{"formula": "ferroelectric orthorhombic hafnium dioxide", "case": "defect pair of a substitutional carbon impurity at the oxygen site and the hydrogen interstitial, lowest formation energy configuration for each q", "xc": "DD-r2SCAN", "remark": "not checked against measurements", "lowest principal value of the elastic dipole (positive if it expands the crystal) (charge -3, Fermi level at the valence band top) [eV]": 8.4, "middle principal value of the elastic dipole (positive if it expands the crystal) (charge -3, Fermi level at the valence band top) [eV]": 18.9, "highest principal value of the elastic dipole (positive if it expands the crystal) (charge -3, Fermi level at the valence band top) [eV]": 27.2}
{"formula": "4H-SiC", "sg": "P63mc", "case": "P on C's site next to a vacancy of Si, in its lowest form at each charge", "xc": "HSE06 hybrid DFT", "remark": "not checked against measurements", "lowest principal value of the elastic dipole (positive if it expands the crystal) (charge -3, Fermi level at the valence band top) [eV]": 13.0, "middle principal value of the elastic dipole (positive if it expands the crystal) (charge -3, Fermi level at the valence band top) [eV]": 14.7, "highest principal value of the elastic dipole (positive if it expands the crystal) (charge -3, Fermi level at the valence band top) [eV]": 14.7}